Computed values

1. clean Cu(111) + 4.6 N/nm², recoil ejection of N from the surface, one trajectory with 5.551 eV imparted along the outward normal to N lying 0.03 Å below the uppermost atom and held to the surface by 4 N-Cu bonds, 0.66 nm² surface cell at 0 K: r2SCAN molecular dynamics maximum restoring force F_max on N 4.30 eV/Å, upward displacement of the N atom at maximum force 0.89 Å, angle between the flight direction and the surface normal as the N comes clear 27 degrees, surface-parallel component of the N kinetic energy at escape 0.12 eV, total kinetic energy of the slab atoms at the moment the N comes clear 0.20 eV, Δr_max of the slab atoms as the ejected N comes clear 0.31 Å